DFT results

Formula  Space group  Case  Functional  Remark  Result
SnGa6AgCa2  P-4m2, #115  neutral interstitial Ga, supercell size: 30 atoms  TASK  -  density of states within about 0.4 eV of the Fermi level 0.267 states/eV per atom
Sn6Mg5Ca  -  thin (010)-oriented layer, film thickness ca. 14 Å, Miller indices {110} referred to the underlying tetragonal lattice  TM  -  work function 3.76 eV
B-tantalum(V) oxide  C2/c, #15  Ta-site Ir, doped with 25% iridium  r2SCAN  doubtful  largest spin moment on one atom 0.880 μB
Cu4Ag2Ni(100) slab  I4mm, #107  d_slab = 6.9 Å  r2SCAN  doubtful: the cells may differ in a second way, such as a distortion that only some of them made, so their differences needn't come from the stated change  surface energy 1.59 J/m2
Ga4Ru2CoFe  I4mm, #107  -  MACE-MPA-0 (machine-learned potential)  -  volume 13.3 Å³/atom
V3MnGa2C2  P3m1  Ni substituting for Mn, 1 in 4  SevenNet-0 (machine-learned potential)  -  substitution energy 0.17 eV
CaNi2Ga  P63/mmc  -  PBEsol  without LO-TO splitting  top optical phonon 276 cm-1
CdZnO2  Pna21  (100) surface, 14.7 Å film  r²SCAN+rVV10  -  electron affinity 5.09 eV
Bi2ZnBa2  Cmc21, #36  Bi-site Se (8-fold site), 1 out of 12  r2SCAN  doubtful  substitution energy -1.75 eV
La2Ru3CoGa4  P-4m2  neutral Ru vacancy (site 1 of 3), 30-atom cell, from the pure elements  vdW-DF3-opt1  doubtful: it includes the strain energy of another functional's geometry  defect formation energy 0.28 eV
AlAg2Ca5  Fmmm, #69  neutral Ag-on-Al antisite, supercell size: 32 atoms  MGGAC  -  density of states within about 0.4 eV of the Fermi level 0.597 states/eV per atom
BaPtZn  P-6m2  (11-20) surface, 17.5 Å film  MS1  -  work function 2.71 eV
ordered Cs2S0.5Se0.5  R-3m, #166  S-site N, 1 out of 4  HSE06  doubtful: it includes the strain energy of another functional's geometry  substitution energy 5.80 eV
InZnZr2  P4/mmm, #123  -  PET-MAD-S 1.6 (machine-learned potential)  -  elastic constant C44 61.15 GPa; Poisson's ratio (Hill average) 0.354; longitudinal speed of sound in a polycrystal 4.174 km/s; transverse speed of sound in a polycrystal 1.985 km/s; elastic Debye temperature 244.5 K
Sn2In3RhSr3(10-10) slab  P-62m, #189  d_slab = 20.0 Å  HISS  doubtful  density of states within about 0.2 eV of the Fermi level 0.527 states/eV per atom
InPtU  P-62m, #189  -  optB88-vdW  -  density of states within about 0.4 eV of the Fermi level 1.940 states/eV per atom; spin polarisation near the Fermi level 71.71 %; largest spin moment on one atom 2.070 μB
In2Te3  C2/m  sheet, 2 layers  HISS  -  ionization energy 5.50 eV
La2AgCu3As4  P-4m2  neutral As vacancy (site 3 of 3), 30-atom cell  PBEsol  -  density of states within about 0.4 eV of the Fermi level 0.303 states/eV per atom
ordered SrS0.8Se0.2  C2/m, #12  -  HSEsol  -  theoretical band gap 3.20 eV
Hg2Zn2STe3  Cm  Cd substituting for Zn (next to 4 Te), 1 in 8  PBEsol  -  substitution energy 0.19 eV
InAlFe3Si3  P-1, #2  -  PBEsol  -  energy of mixing from Fe3Al2Si3 and Fe3In2Si3 in the P-1 structure -13.87 meV/atom
MgPt2  I41/amd  neutral Mg-on-Pt antisite (next to 4 Mg and 8 Pt), 24-atom cell  PBEsol  -  density of states within about 0.4 eV of the Fermi level 0.436 states/eV per atom
CuPd2Ca2  Immm, #71  neutral Pd-on-Cu antisite, pure-element reservoirs, 30-atom supercell  PET-MAD-S 1.6 (machine-learned potential)  -  defect formation energy -0.56 eV
SnPd4BaP2  P4/mmm, #123  -  PBEsol  -  density of states within about 0.4 eV of the Fermi level 0.571 states/eV per atom
Ru2BaGe2(010) slab  Fddd, #70  d_slab = 15.7 Å  r2SCAN  -  surface energy 1.57 J/m2
WMoCrC3  P3m1  (11-20) surface, 5.7 Å film  HSE06  doubtful: it includes the strain energy of another functional's geometry  surface energy 3.71 J/m2
Al2WTi4C3  R3m, #160  neutral Ti vacancy defect (site 4 of 4), supercell size: 40 atoms  HSE06  -  density of states within about 0.4 eV of the Fermi level 0.287 states/eV per atom
Hf5TaC6  C2/m  -  HSE06  doubtful: it includes the strain energy of another functional's geometry  energy of formation -1.04 eV/atom
Fe4VTi3  P4/mmm, #123  Fe-site Mn (8-fold site), 1 out of 16  PBEsol  -  substitution energy 0.02 eV
ZnCa2NSb  P4/mmm, #123  neutral Zn vacancy defect, supercell size: 30 atoms  LDA  -  density of states within about 0.4 eV of the Fermi level 0.248 states/eV per atom
CdAg2SiS4  Pmn21, #31  Ag-site Zn, 1 out of 8  PET-OMat-S (machine-learned potential)  -  substitution energy -0.35 eV
NbSmNaKO5(100) slab  P4/nmm, #129  d_slab = 11.3 Å  PBEsol  -  largest spin moment on one atom 4.994 μB